Simulation summary

tetragonal Sc4GeS2 (I41/amd, #141) was studied in DFT (r2SCAN), where its magnetization M equals 0.00 Bohr magnetons per atom.